Computed values

H-passivated Si0.5Ge0.5(001)-2×1, except at the reaction site, pseudomorphic to Si with −2.0% in-plane strain, reaction Cl* + H* → HCl(g) (recombinative desorption) at the two atoms of one dimer (Si-Cl and Si-H), 2.36 nm² slab cell by HSE06-D3(BJ)//r2SCAN+rVV10 with a ωB97M-V cluster correction (remark: r2SCAN+rVV10 missed its lab check on barriers; no saddle was found; one random arrangement of the alloy) → barrier height 3.08 eV
gas-phase dissociation Si(OH)(OMe)3 → Si(OMe)3 + OH by B2GP-PLYP-D3(BJ)//ωB97X-D3(BJ) (remark: not checked against measurements) → D_0 5.84 eV
amorphous In-Ga-Zn oxide (In:Ga:Zn = 2:2:1), O atom (bonded to 1 In and 2 Ga; 3.50 Å from the defect) at interstitial H (charge -1; as H on metal; nearest metals Ga at 1.7 Å, Zn at 1.7 Å, In at 3.0 Å, Ga at 3.0 Å and In at 3.2 Å) by LAK on r2SCAN geometries (remark: such values missed their lab check; a learned potential made the glass; usually not the lowest form at this charge; includes a lasting rearrangement of the glass; the sign means little, as η is near 1) → ¹⁷O QCC (C_Q) 3.93 MHz
polar Pca2₁ orthorhombic ZrO2, (111) film with ε_xx = ε_yy = +2% in the film plane, monodomain, index 1 for the long axis, index 3 for the polarization direction relative to fluorite by PBEsol (remark: not checked against measurements) → second-order elastic constant C44 76 GPa, second-order elastic constant C55 65 GPa, second-order elastic constant C66 103 GPa